KPbScCl6 (P-31c) was studied in r2SCAN shifted to the HSE06 gap with spin–orbit coupling, where its direct optical absorption onset E$_{onset}$ at 1 μm⁻¹ equals 4.88 eV, its computed E$_{onset}$ − E$_{g}$ equals 0.00 eV, its direct optical absorption onset E$_{onset}$ at 10 μm⁻¹ equals 4.88 eV, its linear absorption coefficient (direct transitions, 589 nm) equals 0.00 per μm and its ideal PCE at 0.5 μm absorber thickness (direct transitions only) equals 0.0 %.
LaIn(PO4)2 (P-3) was studied in r2SCAN shifted to the HSE06 gap, where its direct optical absorption onset E$_{onset}$ at 1 μm⁻¹ equals 6.63 eV, its computed E$_{onset}$ − E$_{g}$ equals 0.35 eV, its direct optical absorption onset E$_{onset}$ at 10 μm⁻¹ equals 6.74 eV, its linear absorption coefficient (direct transitions, 589 nm) equals 0.00 per μm and its ideal PCE at 0.5 μm absorber thickness (direct transitions only) equals 0.0 %.
Rb2ThBr4Cl2 (C2/m) was studied in r2SCAN+rVV10 shifted to the HSE06 gap, where its direct optical absorption onset E$_{onset}$ at 1 μm⁻¹ equals 5.61 eV, its computed E$_{onset}$ − E$_{g}$ equals 0.25 eV, its direct optical absorption onset E$_{onset}$ at 10 μm⁻¹ equals 5.79 eV, its linear absorption coefficient (direct transitions, 589 nm) equals 0.00 per μm and its ideal PCE at 0.5 μm absorber thickness (direct transitions only) equals 0.0 %.
Within r2SCAN shifted to the HSE06 gap, Cd2ZnSnF8 (Cmmm) is found to have a direct optical absorption onset E$_{onset}$ at 1 μm⁻¹ of 4.07 eV, a computed E$_{onset}$ − E$_{g}$ of 0.22 eV, a direct optical absorption onset E$_{onset}$ at 10 μm⁻¹ of 4.17 eV, a linear absorption coefficient (direct transitions, 589 nm) of 0.00 per μm and an ideal PCE at 0.5 μm absorber thickness (direct transitions only) of 0.0 %.